Relaxed structures from a DFT study of Hf on Si's site near the interface of orthorhombic Hf0.5Zr0.5O2(100) on amorphous SiO2

They can include metastable forms and reference structures, such as a clean host or a free molecule. Learned potentials proposed many of the starting structures, and made any amorphous part.

A periodic cell (Hf25O174Si37Zr25), relaxed in r2SCAN:
261
Lattice="11.3069 0 0 0.0483 11.343 0 0 0 25.8547" pbc="T T T"
O 8.502 5.88 0.033
O 2.822 6.025 0.073
O 6.739 1.029 0.153
O 4.682 7.819 0.229
O 9.309 1.817 0.261
O 7.179 8.807 0.277
O 2.452 10.795 0.309
O 4.9 4.206 0.421
O 0.082 6.263 0.353
Zr 0.225 8.343 0.746
Zr 9.199 4.048 0.843
Zr 2.439 1.802 0.949
Zr 4.66 5.962 1.24
Hf 5.932 2.815 1.339
Hf 1.424 4.99 1.264
Zr 6.882 10.706 1.297
Hf 10.514 0.548 1.408
Hf 8.331 7.421 1.373
Hf 3.641 9.5 1.391
O 8.829 10.726 1.714
O 4.283 1.582 1.781
O 11.034 3.787 1.772
O 6.557 6.317 1.879
O 1.951 8.401 1.883
O 0.979 1.093 2.446
O 7.68 3.334 2.426
O 10.074 7.927 2.446
O 2.097 3.347 2.52
O 3.144 5.559 2.526
O 5.384 10.09 2.491
O 8.893 5.653 2.594
O 6.525 1.037 2.745
O 11.09 10.281 2.687
O 4.222 7.896 2.761
O 9.825 1.673 3.049
O 5.303 4.061 3.01
O 0.788 6.127 3.014
O 7.572 8.678 2.985
O 3.063 10.736 3.013
Zr 0.253 2.868 3.604
Zr 7.102 5.135 3.615
Zr 4.699 0.563 3.683
Zr 2.445 7.366 3.69
Zr 9.37 9.685 3.654
Hf 8.005 1.838 4.005
Hf 3.494 4.082 4.027
Hf 10.316 6.353 3.966
Hf 5.756 8.567 4.014
Hf 1.256 10.917 3.984
O 3.569 2.02 4.478
O 10.362 4.263 4.495
O 5.881 6.532 4.518
O 1.323 8.841 4.512
O 8.173 11.112 4.507
O 0.536 1.305 5.021
O 9.629 8.107 5.026
O 5.119 10.348 5.045
O 7.337 3.58 5.06
O 2.839 5.813 5.086
O 1.718 3.57 5.243
O 8.522 5.853 5.228
O 6.219 1.31 5.319
O 3.998 8.096 5.314
O 10.786 10.395 5.28
O 9.216 2.037 5.745
O 4.726 4.259 5.735
O 0.255 6.556 5.694
O 7.019 8.826 5.704
O 2.542 11.119 5.7
Zr 2.348 1.824 6.3
Zr 9.145 4.11 6.294
Zr 4.628 6.357 6.314
Zr 0.121 8.645 6.284
Zr 6.919 10.907 6.283
Hf 10.403 0.647 6.614
Hf 1.394 5.152 6.647
Hf 8.181 7.432 6.603
Hf 3.7 9.711 6.626
Hf 5.91 2.9 6.674
O 6.483 6.258 7.13
O 1.967 8.598 7.144
O 4.186 1.76 7.193
O 10.991 4.001 7.161
O 8.728 10.851 7.18
O 0.861 1.145 7.59
O 9.936 7.974 7.643
O 7.67 3.46 7.732
O 3.169 5.682 7.69
O 5.46 10.259 7.667
O 11.073 10.236 7.845
O 2.032 3.409 7.949
O 8.826 5.712 7.859
O 4.317 8.007 7.892
O 6.584 1.183 7.981
O 0.783 6.287 8.343
O 7.56 8.581 8.346
O 9.804 1.775 8.427
O 5.277 3.984 8.427
O 3.108 10.847 8.384
Zr 6.983 5.248 8.935
Zr 2.539 7.461 8.895
Zr 9.257 9.762 8.908
Zr 4.798 0.668 8.973
Zr 0.212 2.912 8.961
Hf 10.252 6.446 9.199
Hf 1.26 10.84 9.154
Hf 5.742 8.733 9.303
Hf 7.976 1.959 9.368
Hf 3.458 4.065 9.359
O 5.729 6.636 9.697
O 1.235 8.786 9.668
O 10.336 4.382 9.833
O 3.578 1.999 10.001
O 8.333 11.307 9.992
O 0.688 1.238 10.095
O 2.757 5.852 10.266
O 9.639 8.182 10.251
O 5.194 10.491 10.268
O 7.331 3.731 10.431
O 8.444 6.008 10.429
O 10.754 10.412 10.389
O 6.226 1.482 10.643
O 1.635 3.572 10.639
O 3.919 8.239 10.564
O 0.037 6.576 11.036
O 7.058 8.982 10.962
O 4.69 4.332 11.061
O 2.292 10.855 11.136
O 9.197 2.237 11.165
Zr 2.217 1.573 11.52
Zr 9.067 4.314 11.527
Zr 4.479 6.442 11.464
Zr 0.166 8.699 11.477
Hf 10.01 0.433 11.689
Zr 6.764 10.99 11.71
Hf 1.264 5.292 11.869
Hf 8.265 7.591 11.861
Hf 5.926 3.075 12.123
O 6.41 6.429 12.171
O 1.86 8.259 12.319
Hf 3.381 9.541 12.353
O 10.895 4.021 12.522
O 0.307 1.502 12.592
O 8.486 11.144 12.627
O 3.035 5.842 12.856
O 9.912 8.218 12.908
O 3.493 1 12.989
O 8.795 5.84 13.042
O 10.99 10.366 12.987
O 5.2 10.417 13.132
O 6.107 1.302 13.158
O 4.633 7.796 13.2
O 1.913 3.304 13.281
O 7.455 3.847 13.251
Si 0.303 2.885 13.405
O 4.548 3.444 13.588
Si 6.124 7.294 13.587
O 7.315 8.335 13.553
Si 4.82 0.538 13.816
O 0.819 5.883 13.788
Si 10.346 9.31 14.056
Si 7.803 5.19 14.18
O 2.712 9.895 14.212
Si 2.294 6.154 14.345
Si 3.178 3.537 14.399
O 6.477 6.069 14.631
O 11.018 2.656 14.838
O 0.313 8.732 14.849
O 2.905 4.912 15.194
O 2.552 7.47 15.221
Si 1.881 8.953 15.215
O 9.207 9.617 15.165
O 4.782 0.713 15.441
O 2.865 2.372 15.483
O 8.629 4.994 15.55
O 0.305 0.255 15.998
Si 11.023 1.742 16.168
Si 4.099 1.866 16.393
O 9.438 7.357 16.498
O 9.461 1.605 16.555
O 5.041 3.196 16.575
Si 9.177 8.956 16.663
O 1.778 9.558 16.736
Si 9.347 5.771 16.793
O 10.754 5.007 17.048
Si 0.52 10.476 17.186
O 0.528 2.607 17.261
O 7.477 3.111 17.363
O 10.433 9.653 17.437
O 7.755 9.203 17.457
Si 8.68 2.176 17.845
Si 6.018 3.616 17.799
O 3.645 1.429 17.891
Si 11.082 3.786 18.075
O 6.081 5.185 18.223
O 8.617 5.572 18.214
O 8.069 0.92 18.635
O 0.815 11.297 18.551
O 9.747 3.068 18.694
Si 7.028 8.964 18.921
O 5.532 2.766 19.083
Si 7.307 5.852 19.096
O 0.744 4.301 19.226
O 5.405 9.082 19.187
O 7.291 7.435 19.321
Si 4.212 1.877 19.363
O 1.236 6.912 19.634
O 7.701 10.02 19.948
Si 8.389 0.112 19.991
Si 0.255 10.953 20.032
O 4.673 0.556 20.144
O 10.005 11.252 20.149
O 0.481 9.379 20.212
Si 1.108 5.429 20.288
O 3.234 2.68 20.398
O 3.01 8.743 20.414
O 7.384 5.18 20.561
Si 1.49 8.203 20.596
Si 4.615 8.823 20.604
O 2.529 5.112 20.965
O 0.934 0.504 21.147
O 7.907 1.037 21.201
O 4.987 4.403 21.184
Si 3.487 3.924 21.447
O 5.114 7.475 21.359
O 11.314 5.461 21.479
Si 4.643 0.192 21.725
O 4.984 9.958 21.707
Si 6.443 4.687 21.784
O 1.051 7.769 22.099
O 3.221 0.489 22.365
Si 7.178 1.725 22.436
O 7.086 3.327 22.357
Si 1.648 0.702 22.567
O 5.714 1.056 22.567
Si 0.319 6.443 22.734
Si 5.248 7.106 22.933
O 6.216 5.796 22.959
O 3.34 3.684 23.054
O 1.347 2.163 23.203
O 10.282 6.672 23.58
O 3.784 6.954 23.607
O 1.218 10.914 23.636
O 1.448 5.854 23.734
O 8.07 1.403 23.753
O 5.996 8.274 23.801
Si 2.467 2.881 24.177
Si 2.455 6.841 24.558
O 3.297 1.738 24.962
O 10.172 4.492 25.054
Si 10.01 6.186 25.128
O 1.681 8.182 25.05
Si 1.131 11.031 25.227
Si 7.927 1.87 25.268
Si 5.764 8.751 25.31
O 7.398 3.35 25.649
O 1.877 3.575 25.59
O 9.719 7.865 25.718
O 0.628 1.161 25.78
O 5.171 10.197 25.754
O 11.163 10.225 25.852

A periodic cell (Hf51O348Si73Zr50, charge +2), relaxed in HSE06:
522
Lattice="11.3553 11.343 0 -11.2586 11.343 0 0 0 25.8547" pbc="T T T"
O -1.252 7.612 -0.001
O -2.597 17.266 -0.002
O 2.577 6.332 0.126
O 4.62 7.784 0.131
O -0.242 10.24 0.108
O 2.969 17.369 0.149
O -1.574 19.359 0.056
O -0.013 21.589 0.076
O -6.242 7.66 0.247
O -3.876 8.839 0.204
O 6.812 12.373 0.211
O -4.517 12.475 0.157
O 1.183 6.697 0.272
O 7.127 8.777 0.34
O -8.808 10.944 0.343
O 9.361 13.248 0.3
O -1.935 13.277 0.268
O 0.418 18.156 0.325
O 2.513 10.931 0.429
O 4.955 15.484 0.427
O -6.407 15.672 0.423
Zr 2.433 13.13 0.898
Zr -2.283 4.09 1.017
Hf -7.69 9.296 1.035
Zr -8.823 13.125 0.975
Zr -2.123 15.488 0.957
Hf 1.167 16.335 0.967
Hf 1.068 4.823 1.201
Zr 0.182 8.579 1.15
Zr 0.056 19.935 1.248
Zr 4.622 6.024 1.326
Zr 6.883 10.689 1.343
Zr -4.436 10.757 1.253
Hf -5.363 14.244 1.332
Zr 4.72 17.203 1.296
Hf -3.057 7.373 1.417
Hf 3.665 9.587 1.429
Hf -0.74 11.934 1.366
Hf 10.535 11.939 1.439
Hf 5.915 14.103 1.383
Hf -3.017 18.752 1.431
O 8.822 10.726 1.73
O -2.503 10.769 1.755
O 4.284 12.907 1.817
O -6.996 13.056 1.79
O -0.45 3.62 1.856
O -4.688 6.213 1.914
O 1.997 8.508 1.934
O -0.336 15.093 1.852
O -4.73 17.63 1.876
O 1.951 19.855 1.882
O -5.921 10.114 2.401
O -3.59 14.718 2.415
O 0.927 1.075 2.464
O 1.96 3.369 2.51
O -2.394 5.611 2.539
O 3.087 5.572 2.539
O -1.348 7.954 2.481
O 5.372 10.118 2.531
O 0.994 12.429 2.478
O 7.731 14.671 2.452
O 2.064 14.753 2.456
O -7.121 7.935 2.639
O -0.208 10.197 2.65
O 3.264 16.946 2.642
O -2.403 16.987 2.602
O -1.342 19.284 2.598
O 4.231 7.888 2.74
O -4.767 12.414 2.707
O -0.219 21.579 2.712
O 6.546 12.379 2.774
O 0.648 6.175 2.86
O -3.773 8.628 2.947
O 0.767 17.541 2.933
O 7.512 8.72 2.998
O -8.249 10.809 3.003
O 5.343 15.376 3.018
O -5.98 15.453 3.002
O -1.526 1.59 3.125
O 3.066 10.736 3.085
O -1.449 12.988 3.079
Zr -6.611 11.884 3.619
Zr 0.308 14.195 3.611
Zr 2.498 18.691 3.613
Zr 0.208 2.794 3.697
Zr -4.27 5.123 3.687
Zr 2.459 7.341 3.686
Zr -1.999 9.705 3.664
Zr 4.714 11.922 3.723
Zr -4.191 16.468 3.678
Zr 9.299 9.701 3.769
Hf 3.44 4.07 4.009
Hf -1.018 6.333 4.017
Hf -5.63 8.607 3.954
Hf -10.004 10.87 3.98
Hf 1.238 10.912 4.011
Hf -3.277 13.159 3.992
Hf 3.459 15.44 4.018
Hf -0.94 17.651 4.036
Hf 5.719 8.59 4.064
Hf 8.014 13.155 4.062
O -0.959 4.265 4.511
O -5.474 6.542 4.472
O 5.872 6.547 4.518
O 1.287 8.8 4.495
O -3.187 11.098 4.492
O -7.716 13.359 4.465
O 3.572 13.358 4.492
O -0.9 15.602 4.518
O 1.331 20.148 4.503
O 8.106 11.108 4.557
O 0.531 1.256 5.033
O -1.714 8.108 5.021
O -6.219 10.359 5.01
O 0.567 12.643 5.044
O -3.943 14.911 5.041
O 2.786 5.799 5.071
O 5.078 10.353 5.086
O 7.361 14.906 5.076
O 2.811 17.179 5.111
O -1.675 19.443 5.08
O 1.685 3.542 5.243
O -2.824 5.84 5.199
O -7.335 8.096 5.245
O -0.556 10.39 5.242
O 1.74 14.905 5.242
O -2.765 17.171 5.24
O 3.957 8.073 5.295
O -5.047 12.644 5.316
O 6.233 12.645 5.345
O -0.522 21.717 5.29
O -4.327 8.83 5.648
O 0.232 6.546 5.663
O 6.995 8.836 5.716
O -8.794 11.103 5.7
O 2.489 11.107 5.716
O -2.076 13.374 5.74
O -6.559 15.612 5.702
O 4.746 15.625 5.708
O 0.25 17.89 5.719
O 9.264 13.386 5.753
Zr -2.199 4.098 6.316
Zr 4.596 6.333 6.316
Zr 0.083 8.641 6.271
Zr -4.431 10.899 6.269
Zr 6.864 10.904 6.341
Zr -8.926 13.144 6.297
Zr 2.357 13.16 6.311
Zr -2.136 15.426 6.307
Zr 4.624 17.703 6.288
Zr 0.144 19.977 6.291
Hf -3.186 7.443 6.589
Hf -7.632 9.69 6.61
Hf 3.651 9.695 6.644
Hf -0.889 11.989 6.618
Hf 10.428 11.971 6.637
Hf -3.108 18.766 6.629
Hf 1.363 5.133 6.656
Hf -5.384 14.228 6.661
Hf 5.894 14.248 6.687
Hf 1.419 16.489 6.666
O -4.872 6.249 7.098
O 1.922 8.583 7.13
O -4.819 17.598 7.128
O 1.989 19.933 7.135
O -0.357 4.005 7.163
O -2.615 10.845 7.156
O 8.689 10.857 7.2
O -7.107 13.109 7.186
O 4.187 13.105 7.205
O -0.306 15.342 7.175
O 0.841 1.143 7.581
O -1.404 7.963 7.614
O -5.878 10.252 7.637
O 0.881 12.487 7.604
O 3.137 5.678 7.666
O 5.416 10.244 7.685
O -3.624 14.795 7.712
O 7.679 14.789 7.718
O 3.2 17.021 7.687
O -1.343 19.31 7.658
O -2.53 5.704 7.828
O -0.269 10.229 7.817
O -0.213 21.57 7.836
O 1.995 3.408 7.935
O -7.022 7.996 7.854
O 4.272 7.994 7.882
O 2.039 14.752 7.946
O -2.473 17.045 7.859
O -4.723 12.523 7.968
O 6.577 12.513 7.983
O 0.757 6.288 8.316
O -3.776 8.58 8.305
O 7.537 8.584 8.339
O 0.817 17.631 8.34
O -1.521 1.774 8.419
O -8.216 10.843 8.357
O 3.074 10.842 8.376
O -1.478 13.121 8.405
O -6.007 15.33 8.402
O 5.294 15.323 8.418
Zr -4.364 5.239 8.916
Zr 2.503 7.442 8.884
Zr 9.24 9.743 8.906
Zr -2.081 9.751 8.884
Zr -4.305 16.571 8.93
Zr 2.564 18.79 8.886
Zr 0.192 2.893 8.954
Zr -6.492 11.994 8.96
Zr 4.802 11.994 8.987
Zr 0.232 14.24 8.963
Hf -1.091 6.429 9.175
Hf -10.06 10.821 9.151
Hf 1.223 10.836 9.155
Hf -1.03 17.771 9.202
Hf -5.593 8.721 9.285
Hf 5.714 8.715 9.309
Hf 3.439 4.037 9.355
Hf -3.314 13.282 9.355
Hf 7.993 13.282 9.36
Hf 3.473 15.394 9.368
O 1.222 8.784 9.648
O -5.599 6.628 9.671
O 5.719 6.625 9.688
O 1.269 20.115 9.656
O -0.986 4.37 9.815
O -0.925 15.712 9.84
O -2.994 11.293 9.95
O 8.327 11.294 9.989
O -7.698 13.324 9.991
O 3.597 13.328 10.01
O 0.679 1.227 10.071
O 0.685 12.573 10.112
O 2.742 5.835 10.238
O -1.694 8.169 10.215
O -6.119 10.486 10.233
O -1.644 19.512 10.243
O 5.163 10.48 10.266
O 2.783 17.187 10.256
O -2.887 5.99 10.39
O -0.584 10.39 10.359
O -3.94 15.061 10.411
O 7.357 15.064 10.397
O -2.829 17.325 10.414
O -0.524 21.735 10.366
O -7.405 8.223 10.532
O 3.9 8.209 10.545
O 1.621 3.551 10.62
O -5.045 12.811 10.63
O 6.254 12.805 10.626
O 1.666 14.898 10.636
O -4.263 8.983 10.919
O 7.032 8.978 10.949
O 0.019 6.572 10.994
O -6.578 15.665 11.037
O 4.72 15.68 11.043
O 0.07 17.91 11.024
O -2.143 2.23 11.139
O -9.028 10.851 11.11
O 2.272 10.862 11.118
O -2.078 13.571 11.132
Zr 4.462 6.416 11.445
Zr 0.135 8.679 11.444
Zr 4.499 17.779 11.444
Zr -2.269 4.298 11.489
Zr -9.069 12.894 11.507
Zr 2.227 12.904 11.528
Zr -2.207 15.633 11.51
Zr 0.186 20.025 11.456
Zr -4.562 10.979 11.686
Zr 6.734 10.977 11.702
Hf -1.253 11.773 11.666
Hf 10.014 11.757 11.663
Hf 1.232 5.276 11.84
Hf -3.067 7.585 11.828
Hf -3.019 18.915 11.847
Hf 1.283 16.618 11.875
O -4.925 6.44 12.134
Hf -5.349 14.403 12.114
Hf 5.943 14.404 12.104
O 6.386 6.4 12.153
O 1.824 8.254 12.276
Hf 3.357 9.516 12.317
O 1.875 19.607 12.296
Hf -7.96 9.532 12.354
O 0.277 1.488 12.544
O -0.442 4.007 12.484
O -2.843 11.149 12.577
O 8.446 11.142 12.61
O 0.329 12.844 12.613
O -0.395 15.342 12.55
O 3.007 5.818 12.818
O 3.057 17.192 12.835
O -1.416 8.213 12.877
O -0.333 10.35 12.941
O -1.36 19.542 12.885
O -0.298 21.689 12.94
O -2.54 5.83 12.982
O -7.797 12.311 12.966
O 3.506 12.344 12.98
O -2.48 17.164 13
O -6.125 10.407 13.091
O 5.166 10.412 13.097
O -5.182 12.628 13.137
O 6.117 12.63 13.133
O -6.697 7.79 13.167
O 4.617 7.761 13.17
O -3.807 15.174 13.23
O 7.48 15.189 13.202
O 1.871 3.268 13.27
O 1.944 14.642 13.285
Si 0.258 2.863 13.368
Si 0.338 14.22 13.441
O -4.014 8.335 13.513
O 7.289 8.305 13.53
O -6.752 14.755 13.548
Si -5.204 7.297 13.552
Si 6.105 7.26 13.568
O 4.576 14.782 13.561
O 0.8 5.856 13.753
Si -6.467 11.86 13.791
Si 4.832 11.868 13.795
O 0.858 17.213 13.786
Si -0.967 9.304 14.02
Si -0.925 20.641 14.023
Si -3.531 5.19 14.123
O -8.609 9.881 14.21
O 2.708 9.862 14.176
Si -3.451 16.519 14.154
Si 2.274 6.12 14.309
Si 2.332 17.499 14.334
Si 3.147 3.5 14.375
Si 3.22 14.882 14.39
O -4.848 6.068 14.584
O -4.781 17.384 14.61
O -0.388 2.61 14.773
O 0.309 8.731 14.809
O 0.346 20.083 14.827
O -0.177 13.989 14.903
O -2.083 9.646 15.14
O 9.193 9.62 15.116
O 2.88 4.88 15.159
O 2.534 7.435 15.177
Si 1.878 8.921 15.173
O 2.962 16.264 15.174
O 2.574 18.813 15.216
Si 1.907 20.296 15.217
O -6.508 12.013 15.417
O 4.807 12.03 15.418
O -2.688 4.996 15.478
O -8.408 13.682 15.461
O 2.933 13.734 15.494
O -2.584 16.345 15.499
O -10.96 11.596 15.945
Si -0.3 1.731 16.123
O 0.422 11.629 16.104
Si -0.193 13.105 16.254
O -1.842 7.37 16.394
Si -7.18 13.169 16.371
Si 4.173 13.201 16.377
O -6.224 14.484 16.528
O 5.16 14.495 16.533
O -1.814 18.718 16.473
Si -2.096 8.959 16.624
O -1.758 12.937 16.614
O 9.529 12.912 16.608
Si -2.095 20.314 16.614
Si -1.934 5.788 16.68
O 1.801 9.507 16.697
O 1.791 20.913 16.733
Si -1.891 17.129 16.751
O -0.521 5.035 16.916
O 0.554 2.641 17.146
O -0.496 16.373 17.086
Si 0.574 10.429 17.203
Si 0.534 21.845 17.159
O -3.798 14.411 17.33
O -3.504 9.184 17.441
O 7.725 9.241 17.365
O -0.833 9.622 17.416
O 0.568 13.986 17.372
O 7.579 14.436 17.399
O -0.859 21.027 17.402
Si -5.257 14.925 17.743
Si 6.108 14.949 17.762
Si -0.169 3.834 17.95
O -7.624 12.767 17.885
O 3.727 12.785 17.884
Si -2.586 13.52 17.867
Si 8.797 13.537 17.899
O -2.638 5.599 18.108
O -5.219 16.504 18.11
O 6.17 16.533 18.125
O -2.678 16.916 18.131
Si -0.214 15.173 18.155
O -10.576 11.396 18.496
O 0.942 11.121 18.618
O -1.466 3.137 18.656
O -3.194 12.285 18.692
O -1.565 14.451 18.722
Si 7.014 8.987 18.824
O 8.225 12.328 18.776
Si -4.223 8.936 18.903
O 0.847 4.401 19.046
Si -3.947 5.833 18.991
Si -4.006 17.195 18.966
O 7.189 7.432 19.139
O -5.749 14.128 19.06
O 5.594 14.148 19.064
O -5.837 9.065 19.185
O 5.406 9.202 19.159
O -3.967 7.402 19.294
Si -7.056 13.23 19.352
Si 4.286 13.252 19.35
O 0.665 15.689 19.378
O 1.268 6.985 19.703
O 1.29 18.256 19.695
O -3.545 9.982 19.935
O 7.779 9.955 19.866
Si -2.822 11.419 19.995
Si 8.501 11.382 20.045
O 0.684 20.762 20.031
Si 0.354 22.32 20.001
Si 0.31 10.941 20.089
O -1.252 11.194 20.064
Si 1.114 5.448 20.197
O -6.613 11.915 20.15
O 4.733 11.945 20.162
O 10.06 11.183 20.267
O -3.832 5.067 20.402
O -8.199 8.672 20.418
O -8.007 14.057 20.4
O 3.331 14.063 20.393
O -3.902 16.524 20.426
Si 1.186 16.799 20.392
O 0.565 9.409 20.518
O 3.103 8.657 20.598
Si -6.603 8.795 20.61
Si 4.723 8.892 20.612
Si 1.607 19.585 20.563
Si 1.566 8.201 20.724
O 2.665 16.481 20.929
O 2.448 5.097 21.008
O -10.244 11.824 21.139
O 0.955 11.947 21.149
O 5.124 15.746 21.234
O -6.298 15.841 21.207
O -0.121 5.456 21.277
O 5.43 7.597 21.271
O 7.949 12.149 21.328
O -3.242 12.281 21.273
O -6.054 7.468 21.363
Si 3.607 15.298 21.439
Si 3.484 3.95 21.452
O -6.276 9.957 21.695
O 5.013 10.027 21.732
Si -6.591 11.527 21.723
Si 4.677 11.598 21.743
Si -4.777 16.036 21.685
Si 6.644 15.967 21.677
O 0.23 16.898 21.701
O 1.096 19.332 22.086
O 7.287 14.6 22.232
O -4.154 14.65 22.204
O 1.086 7.628 22.252
O -7.995 11.814 22.418
O 3.238 11.833 22.369
Si -4.038 13.06 22.406
O -5.5 12.395 22.534
Si 7.246 13.012 22.453
Si 0.133 6.239 22.645
Si -9.571 12.028 22.579
Si 1.664 12.087 22.583
O 5.73 12.477 22.596
O -4.746 5.774 22.823
Si 5.488 7.151 22.821
Si 0.512 18.015 22.843
Si -5.776 7.026 22.892
O -4.846 17.164 22.863
O 3.409 15.056 23.035
O 3.335 3.708 23.058
O 1.374 2.152 23.206
O 1.409 13.554 23.2
O 3.958 6.989 23.324
O -1.265 6.458 23.451
O 1.156 10.966 23.62
O 1.188 5.692 23.7
O -5.047 8.212 23.747
O -10.082 10.934 23.675
O 4.211 18.027 23.666
O -0.834 18.165 23.719
O 6.12 8.285 23.816
O 8.106 12.758 23.809
O -3.182 12.859 23.768
O 1.702 17.624 23.85
Si 2.56 14.23 24.145
Si 2.477 2.897 24.178
Hf 2.265 7.307 24.196
Si 2.937 18.302 24.652
Si -1.497 6.237 25.043
O -7.946 13.142 25.001
O 3.395 13.129 24.966
O 1.639 8.998 25.076
Si 1.205 10.74 25.229
O 2.824 19.831 25.163
Si -5.3 8.668 25.256
Si 5.76 8.731 25.309
Si -10.146 11.092 25.263
Si 7.973 13.226 25.316
Si -3.324 13.313 25.282
Si -1.049 17.822 25.3
O 1.902 14.921 25.517
O 1.865 3.614 25.579
O -5.969 10.095 25.643
O -0.558 16.18 25.551
O -0.678 5.001 25.732
O -2.949 5.857 25.694
O 7.467 14.719 25.684
O -3.826 14.809 25.659
O 0.6 1.211 25.791
O 5.184 10.178 25.776
O 0.718 12.365 25.776
